First-principles data

Calculations on a Zn atom (bonded to 3 O and 1 H; to 4 O without the defect; 1.84 Å from the defect) at an O vacancy holding one H (charge +1; as H on metal; the missing O was bonded to 1 Ga and 3 Zn; nearest metals Ga at 1.8 Å, Zn at 2.3 Å, Zn at 2.4 Å, Zn at 2.5 Å and Zn at 3.6 Å) in amorphous Ga-Zn oxide (Ga:Zn = 1:2) with HSE06 on r2SCAN geometries (remark: such values missed their lab check; a learned potential made the glass; the sign means little, as η is near 1) yield a QCC C_Q for Zn-67 of -27.0 MHz.